r²SCAN+rVV10 predicts that Zn2Al3Sb3Se2 in Imm2 has a magnetic moment per atom of 0.0 μB/atom.

r²SCAN gives Pd2Cd2In in P4/mbm a magnetic moment per atom of 0.0 μB/atom.